First-principles data

* zircon-type ZrSiO$_4$, Bi-on-Zr substitution: DD-RSH-CAM (remark: a charge may not be stable; this method missed its lab check on levels) luminescence band width at 300 K for capture of an electron by the defect with charge 0 0.77 eV
* gas-phase dissociation AuMe2⁺ → AuMe + CH3⁺: ωB97M-V//ωB97X-D3(BJ) (remark: not checked against measurements) E$_{diss}$ at 0 K 3.43 eV
* gas-phase EI fragmentation ZnFCl + e⁻ → [ZnF]⁺ + Cl + 2e⁻: r2SCAN-D4//ωB97X-D3(BJ) (remark: not checked against measurements) minimum energy thermochemically required for the reaction at 0 K 14.01 eV
* W2NiB2 [Immm], r2SCAN structure, axes a < b < c: GGA-PBEsol Fermi velocity averaged over the Fermi surface 4.15 ×10⁵ m/s
* gas-phase dissociative ionization e⁻ + WCp(NO) → WCp + NO⁺ + 2 e⁻: B2GP-PLYP-D3(BJ)//ωB97X-D3(BJ) (remark: not checked against measurements; a ground state's spin is unsure; a structure keeps a stray imaginary mode) minimum energy thermochemically required for the reaction at 0 K 13.02 eV
* SiCl on the (0001) surface of ruthenium precovered with 15.7 silicon atoms per nm², supercell area of 1.02 nm²: optB88-vdW//rev-vdW-DF2 (remark: the same calculation in rev-vdW-DF2 missed its lab check on clean surfaces; the layer is metastable) formation energy taking SiH$_4$(g), HCl(g) and H$_2$(g) as reference states -1.61 eV, ΔΔE_ads vs. clean surface (positive = weaker binding) 0.95 eV
* surface reaction CH$_2$C(O)CHNCHO_ads → OCHNCHCO_ads + CH$_2$_ads over Cu(111): harmonic transition-state theory on RPBE//rev-vdW-DF2 lg(k$_{fwd}$/s⁻¹) at 200 °C -0.5, lg(k$_{fwd}$/s⁻¹) at 300 °C 1.9, lg(k$_{fwd}$/s⁻¹) at 400 °C 3.7, base-10 logarithm of the per-site reverse rate constant in s⁻¹ at 300 °C and unit coverages 11.2
* pristine Mo(110), bis(ethylbenzene)molybdenum adsorbed on a full inhibitor layer of acetic acid (bound by AcOH → C2H3O* + O* + ½ H2; 3.9 per nm²), less one molecule per cell,, surface cell area 1.54 nm²: transition-state theory on rev-vdW-DF2//r2SCAN+rVV10 (remark: not checked against measurements; the adsorbed precursor is ionized, so this holds only at about one per cell; with estimated vibrations) Arrhenius activation energy of molecular desorption at 250 °C 1.38 eV, log10(k$_{des}$/s⁻¹) for molecular desorption at 150 °C 2.0, log10(k$_{des}$/s⁻¹) for molecular desorption at 250 °C 5.2, log10(k$_{des}$/s⁻¹) for molecular desorption at 350 °C 7.3
* bare Ge(100), with buckled dimers (p(2×2)), Br atom (bonded to Ge of the surface) of reacted HBr (split into Br (on Ge) and H (on Ge)), coverage 0.78 per nm²: r2SCAN+rVV10 (remark: other products may be lower) r(Br_ads–Ge_surf) 2.35 angstrom, height along the surface normal, measured from the adsorbate-free slab's topmost heavy atom 1.7 angstrom
* NiSi film grown by thermal ALD from successive NiCl$_2$, SiH$_4$ and H$_2$ exposures, in that order, on Ni/Si-terminated NiSi(111), doses: 10 Pa for 2 s then 100 Pa for 10 s then 100 Pa for 10 s, with 5 s purges: a mean-field microkinetic model on RPBE//rev-vdW-DF2 (worse than guessing on published processes) (remark: this model missed its lab check; growth from the precursor alone may be false; some by-products' volatility is assumed; self-limited growth, off the film's composition; the amount may depend on the film's assumed reach) net GPC (Ni, 200 °C) 2.2 atoms/nm², net GPC (Si, 200 °C) 1.1 atoms/nm², net GPC (Ni, 300 °C) 5.3 atoms/nm², net GPC (Si, 300 °C) 2.6 atoms/nm², net GPC (Ni, 400 °C) 8.0 atoms/nm², net GPC (Si, 400 °C) 5.2 atoms/nm²
* one F atom replacing one O atom in amorphous In-Ga-Zn oxide (In:Ga:Zn atomic ratio 4:1:1), O site originally coordinated by Ga (1.98 Å) and three In (2.11, 2.23, 2.43 Å), E$_F$ at the CBM, referenced to ½F$_2$ and ½O$_2$: HSE (remark: a learned potential made the glass; not checked against measurements; one site in one model; includes a lasting rearrangement of the glass) E$_f$ (q = -1) 0.50 eV
* the gas-phase dissociative ionization e⁻ + ZrF3(NH2) → ZrF2(NH2)⁺ + F + 2 e⁻: r2SCAN-D4//ωB97X-D3(BJ) (remark: not checked against measurements) minimum energy thermochemically required for the reaction at 0 K 13.68 eV
* diamond cubic Si, Mn interstitial defect, charge 0, spin 3/2, about C3v symmetry, nucleus: Si with 4 Si at 2.36 to 2.42 Å and 1 Mn at 2.70 Å, 2.7 Å from the atom with the most spin, mean of 3 alike: PBEsol on HSE06 geometries (remark: the isotropic part lacks core polarization) ²⁹Si isotropic hyperfine coupling constant -1.65 MHz, ²⁹Si anisotropic HFCC A$_{aniso}$ (A∥ = A$_{iso}$ + 2A_aniso) -1.87 MHz
* quartz (SiO$_2$) [#154], O-site vacancy next to a Ge-on-Si substitution, charge +1, spin 1/2, about C1 symmetry, nucleus: O with 2 Si at 1.61 Å, 4.28 Å from the atom with the most spin: r2SCAN on HSE06 geometries (remark: this charge is never the stable one; in a test radical the isotropic part was over 25% off the all-electron value) isotropic ¹⁷O hyperfine constant A$_{iso}$ -5.85 MHz, ¹⁷O dipolar hyperfine coupling T (A∥ = a$_{iso}$ + 2T) -0.75 MHz
* one CO2 molecule on free-standing monolayer h-BN with a four-atom hole (one N and its three neighbours) whose 6 rim atoms are replaced by O, in its physisorption well: r2SCAN+rVV10 distance d$_{CM}$ along the surface normal from the sheet's mid-plane to the centre of mass 2.47 angstrom, in-plane distance from the molecule's centre of mass to the defect centre 0.76 angstrom, acute angle between the molecule's axis and the sheet's normal 79 degrees, net Bader charge on the molecule -0.01 e, shortest interatomic distance between the molecule's oxygen and the sheet's boron 2.93 angstrom, shortest distance from the molecule's O to the sheet's O 3.03 Å
* gas-phase dissociative electron attachment e⁻ + SbPhCl2 → SbCl2 + Ph⁻: r2SCAN-D4//ωB97X-D3(BJ) (remark: not checked against measurements) minimum energy thermochemically required for the reaction at 0 K 1.82 eV